Co$_{3}$AlS$_{8}$ [R$\bar{3}$, rhombohedral]
functional: r2SCAN
density: 4.26 g/cm³
cohesive energy: 3.97 eV/atom
states at Fermi level: 0.33 per eV per atom